orthorhombic Ag₃NbSe₂S₂ in Cmm2, S(Se) defect, under the most favorable growth conditions for the defect | r²SCAN+rVV10 with HSE06 band edges | defect formation energy at mid-gap 0.04 eV
anatase titanium(IV) oxide, C(O) defect | r²SCAN with HSE06 band edges (remark: further charges may be stable) | (-2/+4) thermodynamic transition level above the valence band edge 3.04 eV | (-2/+4) thermodynamic transition level below the conduction band edge 0.60 eV